DFT results

Task: estimate the PET-OMAD-S (machine-learned potential) result for Pb3MoO6 in C2/m.
Answer: incompressibility 83 GPa

Task: estimate the HSE06 result for Mg2S7Zn5 in R3m, no. 160.
Answer: me* 0.22 m_0

Task: estimate the ωB97X result for C6H17SbN2O5 in P-1, no. 2.
Answer: calculated energy band gap 9.10 eV

Task: estimate the HSE06 result for Ga6AlPSb6 in Imm2 (-3% biaxial strain in the (001) plane).
Answer: calculated smallest direct gap 1.023 eV, direction-averaged hole mass mh (harmonic mean) 0.181 m_0, strain energy per atom 16.35 meV atom⁻¹ and avg. in-plane stress (+ = tension) -3.294 GPa

Q: What does PET-OMat-S+D3(BJ) (machine-learned potential) give for C2N2O6S2 in C2/c, no. 15 (at 1.5 GPa)?
A: The minimum optical phonon frequency ω_min at the Γ point (imaginary modes negative) is 55.25 cm^-1.

Task: estimate the PBEsol result for Ga3Al5N8 in Pm (Pm order with 58% unlike pairs).
Answer: configurational energy relative to the ordered Pm structure containing 50% unlike pairs -1.988 meV atom⁻¹

Q: What does PBEsol give for ClI5K2Na4 in C2/m, no. 12?
A: The direction-averaged hole mass mh (harmonic mean) is 0.894 m_0.

Q: What does HSE12s give for Ba3Fe2Se9Sr in P3m1, no. 156 (at 1.5 GPa) (remark: not the ground state)?
A: The volume per atom is 28.7 A^3/atom.

Task: estimate the r2SCAN result for Ag2Cl6NaSc in R3, no. 146 (remark: doubtful: two programs disagree under PBEsol).
Answer: direction-averaged hole mass mh (harmonic mean) 3.024 m_0

Task: estimate the r2SCAN result for BaSrTe2 in P4/mmm, no. 123.
Answer: C33 77.24 GPa, C44 13.72 GPa, ν (Hill average) 0.248, polycrystalline longitudinal sound velocity 3.485 km s⁻¹, shear sound speed (polycrystalline) 2.018 km s⁻¹ and θD^el 193.3 K

Q: What does PBEsol give for GaHg2NaS4 in I-42m, no. 121 (+2.25% biaxial strain in the (001) plane, other dimensions held)?
A: The me* is 0.10 m_0.

Q: What does DD-RSH-CAM give for CKN5O2 in Cc, no. 9 (-1.5% biaxial strain in the (001) plane)?
A: The calculated smallest direct gap is 6.627 eV.